Task: estimate the PBE0-D3(BJ)/SMD//B3LYP-D4 with 12 explicit outer waters result for Cu(H2O)4+ + CHO2- = Cu(CHO2)(H2O)3 + H2O (aqueous) (ligand, in any protonation state: formate) (remark: the same calculation in ωB97M-V/SMD missed its lab check; the method's mean absolute error on like measurements is 2.2 log units).
Answer: log stability constant (log₁₀ K) at 25 °C 1.4

Q: What does PBE0-D3(BJ)/SMD//B3LYP-D4 with no outer waters give for the aqueous equilibrium [Cu(H2O)4]⁺ + I⁻ ⇌ [CuI(H2O)3] + H2O (remark: the same calculation in ωB97M-V/SMD missed its lab check; the method's mean absolute error on like measurements is 8.8 log units)?
A: The log stability constant (log₁₀ K) at 25 °C is 10.1.

Q: What does PBE0-D3(BJ)/SMD//B3LYP-D4 with no outer waters give for the aqueous-phase ligand exchange [Zn(H2O)6]²⁺ + CHN4⁻ → [Zn(CHN4)(H2O)5]⁺ + H2O (ligand, in any protonation state: tetrazolate) (remark: the same calculation in ωB97M-V/SMD missed its lab check; the method's mean absolute error on like measurements is 8.8 log units)?
A: The log stability constant (log₁₀ K) at 25 °C is 5.6.

Task: estimate the ωB97M-V/C-PCM//B3LYP-D4 with no outer waters result for the aqueous ligand substitution [La(H2O)9]³⁺ + NH2OH → [La(NH2OH)(H2O)7]³⁺ + 2 H2O (ligand, in any protonation state: hydroxylamine) (remark: the same calculation in ωB97M-V/SMD missed its lab check).
Answer: log stability constant (log₁₀ K) at 25 °C -3.6

Task: estimate the ωB97M-V/SMD//B3LYP-D4 with no outer waters result for the displacement of 2 H2O from [Zn(H2O)6]²⁺(aq) by C2O4²⁻(aq) to form [Zn(C2O4)(H2O)4](aq) (ligand, in any protonation state: oxalate) (remark: this method missed its lab check; the method's mean absolute error on like measurements is 8.1 log units).
Answer: log stability constant (log₁₀ K) at 25 °C 13.4 and standard Gibbs energy of reaction (ΔrG°) at 25 °C -76.5 kJ mol⁻¹

Q: What does ωB97M-V/SMD//B3LYP-D4 with 12 explicit outer waters give for the aqueous equilibrium [Co(H2O)6]²⁺ + C4H4O5²⁻ ⇌ [Co(C4H4O5)(H2O)3] + 3 H2O (ligand, in any protonation state: L-malate) (remark: this method missed its lab check; the method's mean absolute error on like measurements is 1.8 log units)?
A: The log stability constant (log₁₀ K) at 25 °C is 6.7 and the standard Gibbs energy of reaction (ΔrG°) at 25 °C is -38.4 kJ mol⁻¹.

Task: estimate the ωB97M-V/SMD//B3LYP-D4 with 12 explicit outer waters result for the displacement of 2 H2O from [Ni(H2O)6]²⁺(aq) by C6H4O2²⁻(aq) to form [Ni(C6H4O2)(H2O)4](aq) (ligand, in any protonation state: catecholate) (remark: this method missed its lab check; the method's mean absolute error on like measurements is 1.8 log units).
Answer: log stability constant (log₁₀ K) at 25 °C 15.8 and standard Gibbs energy of reaction (ΔrG°) at 25 °C -90.2 kJ mol⁻¹

Task: estimate the ωB97M-V/C-PCM//B3LYP-D4 with no outer waters result for [Bi(H2O)8]³⁺(aq) + C2H3O2⁻(aq) ⇌ [Bi(C2H3O2)(H2O)6]²⁺(aq) + 2 H2O (ligand, in any protonation state: acetate) (remark: the same calculation in ωB97M-V/SMD missed its lab check).
Answer: log stability constant (log₁₀ K) at 25 °C 20.5